Calculated properties

Cd2InTlF4Cl2 in I4mm, No. 107 | HSEsol (remark: doubtful: it includes the strain energy of another functional's geometry) | mixing energy relative to TlCdF2Cl and InCdF2Cl in the P4mm structure: 1.172 meV per atom